We ran r²SCAN on bismuth incorporated on the antimony sublattice (Bi_Sb) in Y₈Sb₃PTe₄ (R-3m, No. 166) (1 of 6 replaced) and found that its substitution energy is 0.70 eV. When neutral antisite phosphorus on the gallium sublattice (P_Ga) (site 3 of 3) in InGa₅P₆ (Pmm2, No. 25) (24 atoms per supercell, pure elements as reference) is calculated with PBEsol, the defect formation energy is 2.57 eV. When Ge substituting for Al (site 2 of 6) in Re4Al11 (P-1) (9.09% Ge) is calculated with r²SCAN, the lattice constant a is 5.067 Å, the lattice constant b is 5.200 Å, the lattice constant c is 8.954 Å, the mean distance from the doped site to its 11 nearest neighbours is 2.790 Å and the change in volume per atom is -0.250 %. We ran LDA on a ScAsSe(001) slab (Pnma, No. 62) (d_slab = 18.1 Å) and found that its electron affinity is 4.76 eV. When the (010) surface of Ir2Sn3 (C2/c) (12.0 Å film) is calculated with HSEsol, the density of states within about 0.2 eV of the Fermi level is 0.291 states/eV per atom. When Fe₁₁Ni₂Co₂Pt (P4/mmm, No. 123) (middle dopant–dopant configuration) is calculated with PBEsol, the density of states within about 0.4 eV of the Fermi level is 0.955 states/eV per atom, the spin polarisation near the Fermi level is -46.44 %, the net spin moment of the cell is 34.42 μB, the largest spin moment on one atom is 2.735 μB and the interaction energy of the pair (negative for attraction) is 0.049 eV. We ran HSE06 on the (001) surface of Ta3WRu2 (Imma) (13.4 Å film) (remark: doubtful: it includes the strain energy of another functional's geometry) and found that its surface energy is 3.13 J/m2. When a neutral Ge vacancy (site 4 of 4) in Ge2Si (C2) (24-atom cell) is calculated with PBEsol, the computed gap between filled and empty levels is 0.000 eV. When RbBe₂F₅ (C2, No. 5) is calculated with HISS, the computed widest gap near the Fermi level is 10.46 eV and the computed gap between filled and empty levels is 10.46 eV. When C15 NbCr₂ (Fd-3m, No. 227) is calculated with TPSS, the density of states within about 0.4 eV of the Fermi level is 1.123 states/eV per atom. We ran rMS-RPBEl on Cs₂PbPdCl₆ (Fm-3m, No. 225) and found that its density of states within about 0.4 eV of the Fermi level is 0.363 states/eV per atom. We ran HSE06 on a WGe₂(101) slab (I4/mmm, No. 139) (d_slab = 6.1 Å) (remark: doubtful: it includes the strain energy of another functional's geometry) and found that its surface energy is 1.87 J/m2.